crystal & space group & system & theory & mean outward NN displacement Δr around the defect [Å] & greatest distance moved by any host atom [Å] \\
\hline
Na5Co2S4Br & I4mm, tetragonal & neutral missing Na atom (14-fold site), 36-atom supercell & PBEsol & -0.028 & 0.177 \\